When a (0001) slab of α-quartz BeF₂ (film thickness 7.0 Å) is calculated with DFT-PBEsol, the conduction band minimum below the vacuum level is 2.62 eV.